Task: estimate the rev-vdW-DF2 result for the reaction CoCp(CO)2* → CoCp(CO)* + CO* on Si-terminated CoSi2(111) precovered with 6.1 I per nm² (periodic surface cell of 1.49 square nanometres) (remark: the layer rearranges into a higher form than its reference, and a lower one may exist; the search may have missed a lower arrangement of the layer).
Answer: Co-C separation at the saddle point for the dissociating bond 2.89 Å, imaginary frequency of the transition state (magnitude, rigid slab) 77 cm-1, total net Bader charge of the adsorbed species in the TS geometry -1.54 e and ZPE correction to the forward barrier -0.02 eV